{"compound": "gaseous MoOBr2", "system": "name: dibromooxomolybdenum", "method": "ωB97M-V//ωB97X-D3(BJ)", "contribution of molybdenum 4d atomic orbitals to the molecular orbital that loses an electron on vertical ionization [%]": 59, "contribution of bromine 4p atomic orbitals to the molecular orbital that loses an electron on vertical ionization [%]": 39, "r_rms of the orbital vacated on vertical ionisation [angstrom]": 1.8}
{"compound": "H3PO4 attack on Si(OH)2F-OH in water with cleavage of the Si-O bond", "system": "3 further explicit waters, etchant at 1 mol/L, associative path", "method": "ωB97M-V/SMD//B3LYP-D4", "remark": "this method missed its lab check", "ΔE_elec of the product complex vs. separated reactants [kJ/mol]": -48.7}
{"compound": "the gas-phase dissociation IrCp(CO)(PMe3)⁻ → IrCp(PMe3)⁻ + CO", "method": "ωB97M-V//ωB97X-D3(BJ)", "remark": "not checked against measurements; the ion is at best metastable; a dipole-bound anion wouldn't show in this basis", "dissociation energy D_0 [eV]": 1.80}
{"compound": "amorphous SiO2 with 4.1 OH per nm²", "system": "band of the antisymmetric deformation of CH3 bonded to C (mixed with the scissor of CH2 bonded to C and N; antisymmetric deformation of CH3 bonded to N; 7 modes per cell) at the reacting site before the step O-H* + O-Hf(NEtMe)3* → (O)2Hf(NEtMe)2* + HNEtMe (earlier: Hf(NEtMe)4 binds at O-H and loses NEtMe as HNEtMe), 1.5 nm² cell", "method": "DFT (PBEsol)", "remark": "not checked against measurements; one small patch, and a learned potential made the glass", "infrared intensity per cell for polarization perpendicular to the surface [km/mol]": 14}
{"compound": "indium-doped zinc blende Al0.75Sc0.25N, 4.17 at.% on the cation sublattice", "system": "stress-free, one quasi-random Al34Sc12In2N48 cell", "method": "r2SCAN+rVV10", "effective coordination number (ECN) of Al": 4.0, "mean bond length around Al [angstrom]": 1.908, "effective coordination number (ECN) of Sc": 4.0, "mean bond length around Sc [angstrom]": 2.068, "effective coordination number (ECN) of In": 4.0, "mean bond length around In [angstrom]": 2.126}
{"compound": "InGaZnO4 (amorphous, low density, 5.53 g/cm³)", "system": "O atom (bonded to 1 In and 2 Ga; 3.79 Å from the defect) at interstitial H (charge -1; as a hydroxyl; nearest metals Ga at 2.4 Å, Zn at 2.5 Å, In at 3.1 Å, Ga at 3.4 Å and Zn at 3.6 Å)", "method": "HSE06 on r2SCAN geometries", "remark": "such values missed their lab check; a learned potential made the glass; metals trap two of the electrons, and in HSE06 such forms are almost never as stable as charge +1; includes a lasting rearrangement of the glass", "oxygen-17 quadrupolar coupling C_Q [MHz]": 5.43}
{"compound": "TiO2 in its rutile form", "system": "(111) film strained 25% of the way to the lattice of SnO2, space group C2, the ideal rutile cell's axes a ≤ b, single domain at 0 K and fixed strain", "method": "r2SCAN+rVV10 with PBEsol's Born charges and ε∞", "remark": "this method missed its lab check; its symmetry isn't settled; undoped rutile TiO2 comes out much too soft", "lowest principal static k-value": 225, "median eigenvalue of the static permittivity tensor εs": 228, "maximum static dielectric eigenvalue ε_max": 730}
{"compound": "gaseous CaI2", "system": "name: calcium diiodide", "method": "ωB97M-V//ωB97X-D3(BJ)", "Ca 4s character of the added electron's orbital in the geometry-optimised anion [%]": 68, "I 5p character of the added electron's orbital in the geometry-optimised anion [%]": 7, "contribution from outside the free atoms' occupied shells to the extra electron's orbital in the optimised anion [%]": 22, "r_rms (added-electron orbital, anion at its optimized geometry) [angstrom]": 2.7}
{"compound": "diamond cubic Si", "system": "(Te(Si)–O(i)) defect complex, charge 0, Cs symmetry", "method": "PBEsol at r2SCAN's lattice", "O–Si separation averaged over 2 neighbours of the defect's oxygen atom (64-site supercell, single-k-point sampling) [angstrom]": 1.636}
{"compound": "zinc-blende BN", "system": "F(N)", "method": "DD-RSH-CAM", "remark": "a further charge may be stable", "most positive stable charge state [e]": 2, "lowest stable defect charge state [e]": 0.00}
{"compound": "gas-phase reaction Cu(acnac)2 → Cu(acnac) + acnac", "system": "acnac: 4-methylamino-3-penten-2-onato", "method": "r2SCAN-D4//PBE0-D3(BJ)", "remark": "not checked against measurements", "BDE_298 [kJ/mol]": 299.7}
{"compound": "substitutional hydrogen on an oxygen site, H_O, in amorphous indium gallium zinc oxide (In:Ga:Zn = 1:1:2)", "system": "mean over 4 sites with 2 Ga + 1 Zn around the site", "method": "HSE06 hybrid DFT", "remark": "a learned potential made the glass; not checked against measurements", "energy change per H on filling the vacancy from H2 gas (negative if energy is released), charge state 0 when empty and +1 when filled, EF = EC [eV]": -0.22}